Calculated properties

The reaction Mo(CO)6 → Mo(CO)5* + CO* on bare TiN(100) (1.16 nm² cell) was studied in r2SCAN+rVV10 (remark: an unconfirmed saddle), where its Bader charge on the reacting Ti atom in the transition state equals 1.88 e, its Bader charge on the reacting Mo atom in the transition state equals 1.40 e and its Bader charge on the reacting C atom in the transition state equals 0.62 e.